First-principles data

formula  system  theory  remark  result
amorphous In-Ga-Zn oxide (In:Ga:Zn = 2:3:1)  H atom (neighbours Zn at 1.75 Å (which has 4 O), Ga at 2.19 Å (4 O); nearest O at 2.02 and 2.40 Å) at interstitial H (charge 0; as H on metal; nearest metals Zn at 1.8 Å, Ga at 2.2 Å, In at 2.5 Å, Ga at 3.2 Å and Ga at 3.4 Å)  HSE06 on r2SCAN geometries  a learned potential made the glass; the structure isn't a minimum in HSE06; this form is never the stable one in HSE06  ¹H isotropic hyperfine coupling constant 787 MHz; ¹H hyperfine coupling tensor principal component (smallest in magnitude) 785 MHz; ¹H hyperfine coupling tensor principal component (intermediate in magnitude) 787 MHz; largest-magnitude eigenvalue of the ¹H hyperfine matrix 790 MHz
non-crystalline Ga-Zn oxide of metal composition Ga:Zn = 1:1  H atom (neighbours Ga at 1.57 Å (which has 3 O); nearest O at 2.78 and 2.79 Å) at an O vacancy holding one H (charge 0; as H on metal; the missing O was bonded to 1 Ga and 3 Zn; nearest metals Ga at 1.9 Å, Zn at 2.4 Å, Zn at 2.6 Å, Ga at 2.8 Å and Zn at 2.9 Å)  LAK on r2SCAN geometries  not checked against measurements; a learned potential made the glass; this form is never the stable one in HSE06  ¹H isotropic hyperfine coupling constant 10.2 MHz; ¹H hyperfine coupling tensor principal component (smallest in magnitude) 7.6 MHz; ¹H hyperfine coupling tensor principal component (intermediate in magnitude) 7.8 MHz; largest-magnitude eigenvalue of the ¹H hyperfine matrix 15.1 MHz
non-crystalline Ga-Zn oxide of metal composition Ga:Zn = 1:5  H atom (neighbours Zn at 1.60 Å (which has 3 O), Zn at 1.86 Å (4 O); nearest O at 2.54 and 2.59 Å) at an O vacancy holding one H (charge 0; as H on metal; the missing O was bonded to 4 Zn; nearest metals Zn at 1.9 Å, Zn at 1.9 Å, Zn at 1.9 Å, Zn at 2.7 Å and Zn at 2.9 Å)  HSE06 on r2SCAN geometries  not checked against measurements; a learned potential made the glass; it may ionize in a larger cell; this form is never the stable one in HSE06  ¹H isotropic hyperfine coupling constant 78.9 MHz; ¹H hyperfine coupling tensor principal component (smallest in magnitude) 73.9 MHz; ¹H hyperfine coupling tensor principal component (intermediate in magnitude) 74.4 MHz; largest-magnitude eigenvalue of the ¹H hyperfine matrix 88.3 MHz
amorphous In-Ga-Zn oxide (In:Ga:Zn = 2:1:3)  H atom (neighbours Ga at 1.55 Å (which has 3 O), Zn at 1.98 Å (4 O); nearest O at 2.41 and 2.62 Å) at an O vacancy holding one H (charge 0; as H on metal; the missing O was bonded to 2 In, 1 Ga and 1 Zn; nearest metals In at 1.7 Å, In at 1.8 Å, Ga at 2.5 Å, Zn at 2.6 Å and Zn at 3.2 Å)  HSE06 on r2SCAN geometries  not checked against measurements; a learned potential made the glass; this form is never the stable one in HSE06  ¹H isotropic hyperfine coupling constant 33.9 MHz; ¹H hyperfine coupling tensor principal component (smallest in magnitude) 31.3 MHz; ¹H hyperfine coupling tensor principal component (intermediate in magnitude) 32.0 MHz; largest-magnitude eigenvalue of the ¹H hyperfine matrix 38.3 MHz
amorphous InGaZnO4  H atom (neighbours Ga at 1.68 Å (which has 4 O), In at 2.05 Å (5 O); nearest O at 2.49 and 2.50 Å) at an O vacancy holding two H (charge +1; as two H on metals; the missing O was bonded to 2 In, 1 Ga and 1 Zn; nearest metals Ga at 2.1 Å, In at 2.2 Å, Zn at 2.3 Å, In at 2.5 Å and Zn at 3.2 Å)  r2SCAN meta-GGA  a learned potential made the glass; the structure isn't a minimum in HSE06; this form is never the stable one in HSE06  ¹H isotropic hyperfine coupling constant 5 MHz; ¹H hyperfine coupling tensor principal component (smallest in magnitude) 3.6 MHz; ¹H hyperfine coupling tensor principal component (intermediate in magnitude) 3.7 MHz; largest-magnitude eigenvalue of the ¹H hyperfine matrix 7.7 MHz
amorphous phase of In-Ga-Zn-O with 2:2:1 cation stoichiometry  H atom (neighbours Zn at 1.66 Å (which has 4 O), Ga at 1.92 Å (4 O); nearest O at 2.10 and 2.51 Å) with the most spin in its sphere at interstitial H (charge 0; as H on metal; nearest metals Zn at 1.7 Å, Ga at 1.9 Å, In at 2.9 Å, Ga at 3.1 Å and In at 3.1 Å)  LAK on r2SCAN geometries  a learned potential made the glass; the structure isn't a minimum in HSE06; this form is never the stable one in HSE06  ¹H isotropic hyperfine coupling constant 630 MHz; ¹H hyperfine coupling tensor principal component (smallest in magnitude) 626 MHz; ¹H hyperfine coupling tensor principal component (intermediate in magnitude) 629 MHz; largest-magnitude eigenvalue of the ¹H hyperfine matrix 634 MHz
non-crystalline In-Zn oxide of metal composition In:Zn = 1:3  H atom (neighbours Zn at 1.67 Å (which has 2 O), Zn at 1.77 Å (4 O); nearest O at 2.30 and 2.66 Å) at an O vacancy holding two H (charge +1; as two H on metals; the missing O was bonded to 4 Zn; nearest metals Zn at 1.7 Å, Zn at 2.0 Å, Zn at 2.5 Å, Zn at 3.2 Å and Zn at 3.5 Å)  LAK on r2SCAN geometries  a learned potential made the glass; the structure isn't a minimum in HSE06; this form is never the stable one in HSE06  ¹H isotropic hyperfine coupling constant 349 MHz; ¹H hyperfine coupling tensor principal component (smallest in magnitude) 347 MHz; ¹H hyperfine coupling tensor principal component (intermediate in magnitude) 348 MHz; largest-magnitude eigenvalue of the ¹H hyperfine matrix 352 MHz
non-crystalline Ga-Zn oxide of metal composition Ga:Zn = 5:1  H that isn't a hydroxyl's at interstitial H (charge 0; with a neutral H atom or a hole on O)  LAK on r2SCAN geometries  a learned potential made the glass; such forms are almost never the stable ones  A_iso(¹H) (avg. of 5 sites) 1141 MHz; A_iso(¹H) (min. of 5 sites) 1071 MHz; ¹H Fermi contact hyperfine coupling (highest of 5 sites) 1181 MHz; standard deviation (1σ) of the ¹H isotropic hyperfine coupling constant over 5 sites 45 MHz
amorphous In-Ga-Zn oxide (In:Ga:Zn = 1:2:1)  H atom (neighbours In at 2.03 Å (which has 5 O); nearest O at 2.65 and 2.72 Å; H at 0.930 Å) at an O vacancy holding two H (charge +1; as H2; the missing O was bonded to 2 In, 1 Ga and 1 Zn; nearest metals Zn at 2.3 Å, In at 2.3 Å, In at 2.5 Å, Ga at 2.5 Å and In at 3.3 Å)  LAK on r2SCAN geometries  not checked against measurements; a learned potential made the glass; this form is never the stable one in HSE06  ¹H isotropic hyperfine coupling constant 238 MHz; ¹H hyperfine coupling tensor principal component (smallest in magnitude) 224 MHz; ¹H hyperfine coupling tensor principal component (intermediate in magnitude) 228 MHz; largest-magnitude eigenvalue of the ¹H hyperfine matrix 262 MHz
amorphous Ga2O3  H atom (neighbours Ga at 1.68 Å (which has 4 O), Ga at 2.00 Å (4 O); nearest O at 2.48 and 2.52 Å) at an O vacancy holding one H (charge 0; as H on metal; the missing O was bonded to 3 Ga; nearest metals Ga at 1.8 Å, Ga at 2.0 Å, Ga at 2.6 Å, Ga at 2.7 Å and Ga at 3.0 Å)  r2SCAN meta-GGA  not checked against measurements; a learned potential made the glass; it may ionize in a larger cell; this form is never the stable one in HSE06  ¹H isotropic hyperfine coupling constant 12.7 MHz; ¹H hyperfine coupling tensor principal component (smallest in magnitude) 11.1 MHz; ¹H hyperfine coupling tensor principal component (intermediate in magnitude) 12.1 MHz; largest-magnitude eigenvalue of the ¹H hyperfine matrix 15.1 MHz
amorphous In-Ga-Zn oxide (In:Ga:Zn = 2:1:1)  H atom (neighbours Ga at 1.90 Å (which has 5 O); nearest O at 2.36 and 2.55 Å) with the most spin in its sphere at interstitial H (charge 0; as H on metal; nearest metals Ga at 1.9 Å, Zn at 2.6 Å, Ga at 2.7 Å, Ga at 2.8 Å and In at 2.9 Å)  HSE06 on r2SCAN geometries  a learned potential made the glass; this form is never the stable one in HSE06  ¹H isotropic hyperfine coupling constant 1165 MHz; ¹H hyperfine coupling tensor principal component (smallest in magnitude) 1160 MHz; ¹H hyperfine coupling tensor principal component (intermediate in magnitude) 1164 MHz; largest-magnitude eigenvalue of the ¹H hyperfine matrix 1172 MHz
non-crystalline Ga-Zn oxide of metal composition Ga:Zn = 1:2  H atom (neighbours Zn at 1.73 Å (which has 4 O), Zn at 1.92 Å (4 O); nearest O at 2.49 and 2.51 Å) with the most spin in its sphere at interstitial H (charge 0; as H on metal; nearest metals Zn at 1.7 Å, Zn at 1.9 Å, Zn at 2.9 Å, Zn at 3.0 Å and Ga at 3.1 Å)  LAK on r2SCAN geometries  a learned potential made the glass; this form is never the stable one in HSE06  ¹H isotropic hyperfine coupling constant 651 MHz; ¹H hyperfine coupling tensor principal component (smallest in magnitude) 650 MHz; ¹H hyperfine coupling tensor principal component (intermediate in magnitude) 651 MHz; largest-magnitude eigenvalue of the ¹H hyperfine matrix 652 MHz
non-crystalline In-Zn oxide of metal composition In:Zn = 1:2  H atom (neighbours Zn at 1.64 Å (which has 3 O), In at 2.10 Å (4 O); nearest O at 2.50 and 2.54 Å) with the most spin in its sphere at an O vacancy holding two H (charge +1; as two H on metals; the missing O was bonded to 1 In and 3 Zn; nearest metals Zn at 1.7 Å, In at 1.9 Å, Zn at 2.2 Å, Zn at 2.7 Å and In at 3.2 Å)  r2SCAN meta-GGA  a learned potential made the glass; this form is never the stable one in HSE06  ¹H isotropic hyperfine coupling constant 514 MHz; ¹H hyperfine coupling tensor principal component (smallest in magnitude) 513 MHz; ¹H hyperfine coupling tensor principal component (intermediate in magnitude) 514 MHz; largest-magnitude eigenvalue of the ¹H hyperfine matrix 514 MHz
non-crystalline In-Zn oxide of metal composition In:Zn = 1:5  H atom (neighbours Zn at 1.65 Å (which has 3 O), Zn at 1.68 Å (3 O); nearest O at 2.71 and 2.74 Å) at an O vacancy holding two H (charge +1; as two H on metals; the missing O was bonded to 4 Zn; nearest metals Zn at 1.8 Å, Zn at 1.9 Å, Zn at 2.3 Å, Zn at 2.4 Å and Zn at 3.1 Å)  LAK on r2SCAN geometries  a learned potential made the glass; the structure isn't a minimum in HSE06; this form is never the stable one in HSE06  ¹H isotropic hyperfine coupling constant 2 MHz; ¹H hyperfine coupling tensor principal component (smallest in magnitude) 0.4 MHz; ¹H hyperfine coupling tensor principal component (intermediate in magnitude) 1.5 MHz; largest-magnitude eigenvalue of the ¹H hyperfine matrix 4.0 MHz
amorphous In-Ga oxide (In:Ga = 1:5)  H that isn't a hydroxyl's at an O vacancy holding one H (charge 0; with one electron trapped on metals)  r2SCAN meta-GGA  not checked against measurements; a learned potential made the glass; such forms are almost never the stable ones; some sites may ionize in a larger cell; some sites aren't minima in HSE06  A_iso(¹H) (avg. of 13 sites) 49 MHz; A_iso(¹H) (min. of 13 sites) 6 MHz; ¹H Fermi contact hyperfine coupling (highest of 13 sites) 180 MHz; standard deviation (1σ) of the ¹H isotropic hyperfine coupling constant over 13 sites 51 MHz; isotropic ¹H hyperfine coupling (mean over the 7 sites where it's bonded to 2 Ga) 22 MHz; isotropic ¹H hyperfine coupling (mean over the 4 sites where it's bonded to 1 In and 1 Ga) 81 MHz
amorphous phase of In-Ga-Zn-O with 4:1:1 cation stoichiometry  H atom (neighbours Ga at 1.79 Å (which has 4 O), In at 1.84 Å (5 O); nearest O at 2.47 and 2.49 Å) at an O vacancy holding one H (charge 0; as H on metal; the missing O was bonded to 1 In and 2 Ga; nearest metals In at 1.9 Å, Zn at 2.0 Å, In at 2.4 Å, In at 2.5 Å and Ga at 3.4 Å)  LAK on r2SCAN geometries  not checked against measurements; a learned potential made the glass; the structure isn't a minimum in HSE06; this form is never the stable one in HSE06  ¹H isotropic hyperfine coupling constant 7.1 MHz; ¹H hyperfine coupling tensor principal component (smallest in magnitude) 6.3 MHz; ¹H hyperfine coupling tensor principal component (intermediate in magnitude) 6.6 MHz; largest-magnitude eigenvalue of the ¹H hyperfine matrix 8.4 MHz